- ordered In0.5Ga0.5Te in R-3m, (11-20) face, 4.2 Å film: PBE ionization potential 5.02 eV